Calculated properties

Formula & Case & Method & Remark & Lattice parameter fixed to that of the isolated monolayer [angstrom] & Electrostatic potential step Δφ across the slab (vacuum above minus below) [mV] & Vertical 2D polarization (up is positive) [pC/m] \\
\hline
4-layer GaSe with AbbA CaaC BccB CbbC stacking & stacking listed bottom to top, anions in uppercase & rev-vdW-DF2 & not checked against measurements & 3.783 & 48.1 & 0.426 \\